Compound & Symmetry & Case & Method & a-axis length [Å] & Unit-cell edge length c [Å] & Average distance from the dopant site to its nearest neighbor [Å] & Atomic volume change ΔΩ/Ω$_0$ [%] \\
\hline
Zr$_2$Ba$_3$O$_7$ & I4/mmm & P$_{O}$ defect (site 3 of 3), site fraction 1/14 & DFT-r2SCAN & 4.214 & 22.92 & 2.680 & 5.361 \\